PBE+U predicts that Ba2CrOsO6 (space group P63mc, no. 186) has a highest magnetic moment on any atom of 2.28 μ_B and a magnetization of 0.00 T.

r2SCAN predicts that GdMg8Ag (space group P21/m, no. 11) (remark: the magnetic order is undecided) has a highest magnetic moment on any atom of 7.52 μ_B, a magnetization of 0.00 T, a magnitude of the spin polarization at the Fermi level of 0.0 % and a ferromagnetic stabilization energy relative to the lowest competing magnetic order of -1 meV per magnetic atom.